{"compound": "trigonal Ru3Co6Cu5", "space_group": "P3m1", "method": "PET-OMat-S (machine-learned potential)", "elastic tensor component C44 [GPa]": 65.34, "ν (Hill average)": 0.300}
{"compound": "tetragonal AgBiOSe", "space_group": "P4/nmm", "method": "MACE-MPA-0 (machine-learned potential)", "elastic tensor component C44 [GPa]": 13.00, "ν (Hill average)": 0.356, "polycrystalline P-wave velocity [km s⁻¹]": 3.403, "polycrystalline transverse sound velocity [km s⁻¹]": 1.608, "Debye temperature from elastic constants [K]": 200.2}
{"compound": "tetragonal HfV2WN2", "space_group": "P4mm", "method": "MACE-MPA-0 (machine-learned potential)", "elastic tensor component C44 [GPa]": 95.15, "ν (Hill average)": 0.314, "polycrystalline P-wave velocity [km s⁻¹]": 6.100, "polycrystalline transverse sound velocity [km s⁻¹]": 3.179, "Debye temperature from elastic constants [K]": 464.6}
{"compound": "CsGaBiH", "space_group": "P3m1", "method": "r²SCAN", "elastic tensor component C44 [GPa]": 13.45, "ν (Hill average)": 0.256, "polycrystalline P-wave velocity [km s⁻¹]": 2.704, "polycrystalline transverse sound velocity [km s⁻¹]": 1.550, "Debye temperature from elastic constants [K]": 164.8}
{"compound": "trigonal NiAuIn2", "space_group": "P-3m1", "method": "PET-OMat-S (machine-learned potential)", "elastic tensor component C44 [GPa]": 31.87, "ν (Hill average)": 0.354, "polycrystalline P-wave velocity [km s⁻¹]": 3.334, "polycrystalline transverse sound velocity [km s⁻¹]": 1.587, "Debye temperature from elastic constants [K]": 194.4}
{"compound": "hexagonal Pd3Cu", "space_group": "P63/mmc", "method": "EAM (force field)", "elastic tensor component C44 [GPa]": 35.15, "ν (Hill average)": 0.375, "polycrystalline P-wave velocity [km s⁻¹]": 4.611, "polycrystalline transverse sound velocity [km s⁻¹]": 2.063, "Debye temperature from elastic constants [K]": 286.2}
{"compound": "cubic ZrRhZnIn", "space_group": "F-43m", "method": "GGA-PBEsol", "elastic tensor component C44 [GPa]": 69.23, "ν (Hill average)": 0.393}
{"compound": "rhombohedral Co2PdNi5", "space_group": "R3m", "method": "EAM (force field)", "elastic tensor component C44 [GPa]": 59.42, "ν (Hill average)": 0.325, "polycrystalline P-wave velocity [km s⁻¹]": 5.346, "polycrystalline transverse sound velocity [km s⁻¹]": 2.722, "Debye temperature from elastic constants [K]": 401.4}
{"compound": "tetragonal BaIn2Po4", "space_group": "I422", "method": "PET-MAD-S 1.6 (machine-learned potential)", "elastic tensor component C44 [GPa]": 12.06, "largest normal-mode wavenumber at the simulation cell's Brillouin-zone center [cm^-1]": 161.8, "ν (Hill average)": 0.284, "polycrystalline P-wave velocity [km s⁻¹]": 2.239, "polycrystalline transverse sound velocity [km s⁻¹]": 1.231, "Debye temperature from elastic constants [K]": 119.0}
{"compound": "tetragonal V8O", "space_group": "P42/mnm", "method": "PET-OMAD-S (machine-learned potential)", "elastic tensor component C44 [GPa]": 44.84, "ν (Hill average)": 0.365, "polycrystalline P-wave velocity [km s⁻¹]": 6.506, "polycrystalline transverse sound velocity [km s⁻¹]": 2.996, "Debye temperature from elastic constants [K]": 436.7}
{"compound": "hexagonal Hf3Rh2NiGa3", "space_group": "P-62m", "method": "PET-OMat-S (machine-learned potential)", "elastic tensor component C44 [GPa]": 92.42, "ν (Hill average)": 0.311, "polycrystalline P-wave velocity [km s⁻¹]": 4.512, "polycrystalline transverse sound velocity [km s⁻¹]": 2.364, "Debye temperature from elastic constants [K]": 309.8}
{"compound": "tetragonal Y5InAl4", "space_group": "P4/mmm", "method": "PET-OMAD-S (machine-learned potential)", "elastic tensor component C44 [GPa]": 60.29, "ν (Hill average)": 0.276}
{"compound": "tetragonal Ti5Pd", "space_group": "P4/mmm", "method": "PET-OMat-S (machine-learned potential)", "elastic tensor component C44 [GPa]": 69.94, "ν (Hill average)": 0.328, "polycrystalline P-wave velocity [km s⁻¹]": 5.509, "polycrystalline transverse sound velocity [km s⁻¹]": 2.788, "Debye temperature from elastic constants [K]": 363.7}
{"compound": "tetragonal LaPtAlSi2", "space_group": "I4mm", "method": "PET-OMAD-S (machine-learned potential)", "elastic tensor component C44 [GPa]": 48.78, "ν (Hill average)": 0.334, "polycrystalline P-wave velocity [km s⁻¹]": 4.628, "polycrystalline transverse sound velocity [km s⁻¹]": 2.310, "Debye temperature from elastic constants [K]": 291.6}
{"compound": "tetragonal TiMnRh2", "space_group": "P4/mmm", "method": "SevenNet-l3i5 (machine-learned potential)", "elastic tensor component C44 [GPa]": 59.43, "ν (Hill average)": 0.409, "polycrystalline P-wave velocity [km s⁻¹]": 5.652, "polycrystalline transverse sound velocity [km s⁻¹]": 2.218, "Debye temperature from elastic constants [K]": 305.8}
{"compound": "rhombohedral Sc3Hf5P8", "space_group": "R-3m", "method": "PET-OMat-S (machine-learned potential)", "elastic tensor component C44 [GPa]": 102.7, "ν (Hill average)": 0.250}